Simulation summary

Compound	Case	Functional	Remark	min E_seg vs. substitutional solute in bulk Cu (E_seg < 0: segregation favored) [eV]
Zr at the Σ11 (113)[1-10] symmetric tilt grain boundary in fcc Cu	one solute atom per 0.85 nm²	RPBE	the same calculation in r2SCAN missed its lab check	-0.36